Within r2SCAN, Hf2ZrO3N2 (Cmcm) is found to have a heat of formation of -2.94 eV/atom.

Ba5AuV3O12 (P63/m) was studied in r2SCAN+U, where its heat of formation equals -2.90 eV/atom.